r2SCAN, Reuss's bound at 300 K predicts that BaLaGaO4 (P212121, orthorhombic) has a bulk modulus in the Reuss approximation at T = 300 K from the r2SCAN meta-GGA of 100.8 GPa. HSE06 predicts that BaZn2P2 (I4/mmm, tetragonal) has a Raman scattering efficiency of the strongest peak above 50 cm⁻¹ (HSE06) of 2349.6 10⁻⁹ per cm and steradian, a HSE06-calculated total Raman efficiency S_tot for shifts above 50 cm⁻¹ without LO lines of 6060.0 10⁻⁹ per cm and steradian, an area of the most intense Raman band as a percentage of the total spectral area (HSE06) of 39 % and a maximum phonon frequency ω_max at Γ (HSE06, no NAC) of 303 cm⁻¹. r²SCAN predicts that In2SnSb2Te2 (R-3m, rhombohedral) (spin-paired calculation) has a heat of formation of -0.21 eV per atom. r²SCAN predicts that GdMnNi2Sb2 (I-42d, tetragonal) has a modulus of elasticity in shear of 47 GPa and a Young's modulus E of 122 GPa.